Task: estimate the r2SCAN ΔSCF on r2SCAN+rVV10 geometries result for a C atom (bonded to 3 H and Si; one of 3 alike) of intact adsorbed SiHMe3 on bare Ge(100), with buckled dimers (p(2×2)) (coverage 0.78 per nm²) (remark: its lab check passed, but had no case like this).
Answer: C 1s binding energy (referenced to the vacuum level of the adsorbate-free surface, calibrated to one measured line) 289.18 eV

Q: What does harmonic transition-state theory on rev-vdW-DF2 give for the reaction Al(Me-amd)(CH3)2* → Al(CH3)2* + Me-amd* on Al/Cu-terminated θ-CuAl2(101) (Me-amd: N,N'-dimethylacetamidinate) (remark: this method missed its lab check on barriers)?
A: The log10 k_fwd (s⁻¹) at 200 °C is 11.6, the log10 k_fwd (s⁻¹) at 300 °C is 11.8, the log10 k_fwd (s⁻¹) at 400 °C is 12.0, the log10 of the site-normalized backward rate constant in s⁻¹ at unit coverages, 300 °C is 12.1 and the base-10 logarithm of the reactive sticking coefficient at 300 °C is 0.0.

Q: What does DFT (r2SCAN) give for an In atom (bonded to 6 O; 3.12 Å from the defect) at an O vacancy with one H 6.0 Å away (charge -1; as H on metal; the missing O was bonded to 1 In and 2 Ga; the metals nearest to the vacant site are In at 2.0 Å, Zn at 2.3 Å, Ga at 2.5 Å, Ga at 3.0 Å and In at 3.1 Å) in a-In–Ga–Zn–O with cation ratio In:Ga:Zn = 2:3:1 (remark: not checked against measurements; a learned potential made the glass; it may ionize in a larger cell; metals trap two of the electrons, and in HSE06 such forms are almost never as stable as charge +1; without the cell's charged background, about 0.2 eV higher per unit of positive charge; with the core hole its sign may differ)?
A: The In 1s BE shift (initial state only) vs. mean In BE of the defect-free film is 0.05 eV and the initial-state In 1s core-level binding energy shift relative to the same atom in the defect-free structure is -0.10 eV.

Task: estimate the DFT (LDA) result for antipolar Pbca-ZrO2 with 3.12% of the host cations replaced by beryllium and 1.56% of the oxygen sites left vacant to compensate (epitaxial constraint: polar phase (001), biaxial strain +2%, orientation of lowest energy for this phase, 1 SQS, Zr31BeO63) (remark: not checked against measurements).
Answer: computed VBM–CBM gap (counting any defect levels) 3.68 eV

Q: What does hybrid DFT (HSE06) give for C on O's site with added H near the interface of amorphous Al2O3 on amorphous In3GaZn2O8 (0.3 Å into the amorphous Al2O3 from interface 1) (remark: one site in one model; includes a wider rearrangement of the stack; an unsure charge correction; the passivant doesn't stay bonded at the defect; not checked against measurements)?
A: The E_bind (> 0 if bound) relative to interstitial H 5.3 Å into amorphous In3GaZn2O8, EF at VBM (a-In3GaZn2O8) is -0.36 eV, the binding energy relative to interstitial H 5.3 Å into amorphous In3GaZn2O8, bound positive, midgap Fermi level of amorphous In3GaZn2O8 is -0.36 eV and the binding energy relative to interstitial H 5.3 Å into amorphous In3GaZn2O8, bound positive, Fermi level at the amorphous In3GaZn2O8 conduction band edge is -0.30 eV.

Q: What does r2SCAN on HSE06 geometries give for interstitial oxygen adjacent to a zirconium atom occupying a gallium lattice site in β-gallia (charge 0, spin 1/2, on the Ga site with 6 O at a mean 2.00 Å, about C1 symmetry, nucleus: Ga with 5 O at 1.86 to 2.00 Å, 2.0 Å from the atom with the most spin) (remark: this charge is never the stable one; the isotropic part lacks core polarization; in a test radical the isotropic part was over 25% off the all-electron value)?
A: The gallium-69 contact hyperfine constant is -83.5 MHz and the b(⁶⁹Ga) (axial hf term, A∥ = a + 2b) is -1.98 MHz.

Task: estimate the DFT (r2SCAN) result for an In atom (bonded to 5 O; 3.99 Å from the defect) at an O vacancy (charge 0; the missing O was bonded to 2 In, 1 Ga and 1 Zn; nearest metals Ga at 1.4 Å, In at 2.0 Å, In at 2.2 Å, Zn at 2.6 Å and Ga at 3.2 Å) in a-In–Ga–Zn–O with cation ratio In:Ga:Zn = 3:1:1 (remark: not checked against measurements; a learned potential made the glass; it may ionize in a larger cell; with the core hole its sign may differ).
Answer: In 1s BE shift (initial state only) vs. mean In BE of the defect-free film -0.29 eV and initial-state In 1s core-level binding energy shift relative to the same atom in the defect-free structure -0.18 eV

Task: estimate the HSE06 at r2SCAN's lattice result for a carbon atom occupying an oxygen lattice site adjacent to a carbon atom occupying an oxygen lattice site in hafnium zirconate (HfZrO4) in Pc (polar orthorhombic phase, Hf and Zr in alternate (001) planes, charge +4, at a 4-fold site of O, C1 symmetry, local vibrational mode: the 2nd highest of 4) (remark: its lab check passed, but had no case like this; the structure may be metastable in r2SCAN).
Answer: harmonic wavenumber 1168 cm⁻¹

Task: estimate the HSE06 on r2SCAN geometries result for As_Al at the As core of the 90° Shockley partial dislocation in aluminium arsenide (AlAs) in F-43m (Burgers vector 1/6⟨112⟩, line along ⟨110⟩, glide plane (111), core structure: glide set, with the double-period reconstruction, one defect per 16.1 Å of line) (remark: not checked against measurements).
Answer: equilibrium charge state q at the dislocation core for EF = E_VBM + Eg/2 0.00 e, ground-state charge of the defect in bulk material away from the dislocation, EF at the middle of the band gap 1 e, charge transition level ε(0/-1) at the dislocation core, relative to the bulk VBM 1.06 eV, charge transition level ε(-1/-2) at the dislocation core, relative to the bulk VBM 1.15 eV, bulk defect level (+2/+1) above Ev 0.69 eV and bulk defect level (+1/0) above Ev 1.13 eV

Task: estimate the hybrid DFT (HSE06) result for Sr on Ta's site in ferroelectric LiTaO3 in R3c (with the pure elements as reservoirs) (remark: a hybrid suits this metal reservoir poorly; not checked against measurements).
Answer: formation energy for EF in the middle of the band gap 6.10 eV, energetically most favorable charge state, Fermi level halfway between VBM and CBM -3 e, formation energy E_f of the defect with charge +3 for a Fermi level at the top of the valence band 4.49 eV, formation energy E_f of the defect with charge +1 for a Fermi level at the top of the valence band 7.15 eV and formation energy E_f of the defect with charge -3 for a Fermi level at the top of the valence band 14.24 eV

Task: estimate the TASK on r2SCAN geometries result for β-Ga2O3:V (C2/m) with [V] = 1.6×10²¹ cm⁻³ (4.17% of the Ga sites) (periodically repeated neutral dopants, site with 6 O neighbors and point symmetry m, r2SCAN lattice constants of the pristine host, no SOC) (remark: not checked against measurements).
Answer: magnetic moment per impurity atom 2 Bohr magnetons, V magnetic moment 1.98 Bohr magnetons and magnetic moment on the ligands of V -0.16 Bohr magnetons

Q: What does transition-state theory on r2SCAN+rVV10 give for one triplet O2 molecule in glassy Y2Si2O7 (at one cell's bottleneck, in a ring of 2 Y, 3 Si and 5 O atoms, centred 1.61 Å from the nearest atom of the undisturbed glass, closest contact O to O 2.32 Å) (remark: not checked against measurements; a learned potential made the glass; bonds of the glass change; the search can miss sites where the gas takes an electron or reacts; a lower path may be missing; uncertain by an order of magnitude or more; a real film may be far more permeable)?
A: The common logarithm of that cell's permeation coefficient in mol/(m s Pa) for a dilute gas at 25 °C is -68.6, the common logarithm of that cell's permeation coefficient in mol/(m s Pa) for a dilute gas at 200 °C is -49.1, the common logarithm of that cell's permeation coefficient in mol/(m s Pa) for a dilute gas at 400 °C is -39.1 and the common logarithm of that cell's permeation coefficient in mol/(m s Pa) for a dilute gas at 900 °C is -29.0.

Q: What does RPBE on r2SCAN geometries give for the recoil ejection of HfF from the surface of a-HfO2 with 6.7 OH per nm², modified by swapping OH for F at 1.7 per nm² (outward momentum normal to the surface imparted to the entire HfF moiety, attached via 5 Hf–O bonds with its Hf lying 3.22 Å beneath the topmost atom, 1.19 nm² simulation cell, 0 K) (remark: not checked against measurements; a learned potential made the glass)?
A: The single-point removal energy of neutral HfF with no geometry optimization is 17.44 eV.

Q: What does RPBE ΔSCF on r2SCAN+rVV10 geometries give for an N atom (bonded to 3 C; one of 2 alike) of intact adsorbed 1,3-dimethylimidazol-2-ylidene on clean Co(0001) (surface coverage 1.19 nm⁻²) (remark: its lab check passed, but had no case like this; the hole is probably overscreened in this small cell)?
A: The EB(N 1s) (EF = 0, calibrated to one experimental line) is 400.59 eV.

Q: What does LAK with a full core hole on r2SCAN geometries give for an O atom (neighbours Ga at 1.83 Å (which has 4 O), Zn at 1.89 Å (3 O), In at 2.11 Å (5 O); 3.67 Å from the defect) at an O vacancy (charge +2; the missing O was bonded to 1 In and 2 Zn; nearest metals Zn at 2.0 Å, Zn at 2.4 Å, In at 2.7 Å, Ga at 3.1 Å and Ga at 3.5 Å) in a-In–Ga–Zn–O with cation ratio In:Ga:Zn = 1:1:2 (broadening = 1 eV, energy calibrated to expt. ZnO peak) (remark: such values missed their lab check; a learned potential made the glass)?
A: The oxygen K-edge XAS onset (0.25 Mb cross-section threshold) is 531.73 eV, the O K-edge absorption centroid position in the 528–548 eV window is 538.69 eV, the position of the 1st of 5 absorption peaks at the O K edge is 532.8 eV, the O K-edge NEXAFS peak energy (2nd peak out of 5) is 534.5 eV, the position of the 3rd of 5 oxygen K-edge X-ray absorption peaks is 537.1 eV and the E_peak (O K-edge XAS, peak 4 of 5) is 540.0 eV.

Task: estimate the r2SCAN+rVV10 result for the etch step (*N)2(*NH)ZrF + HCl(g) → (*N)2ZrClF···*NH2 (HCl adding across the Zr-N back bond (to *NH); Zr in place of the reacting Si atom; the site also has a dative bond to *NH) on β-Si3N4(0001) with 6.0 NH2 and 6.0 NH per nm² (1.50 nm² cell).
Answer: E_HOMO − E_vac of the slab before reaction -4.56 eV, E_LUMO − E_vac of the slab before reaction -0.73 eV, highest occupied energy level of the slab relative to vacuum after the reaction step and removal of any gaseous product -5.05 eV and lowest unoccupied eigenvalue of the reacted slab, referenced to the vacuum level, with no gas-phase products present -1.54 eV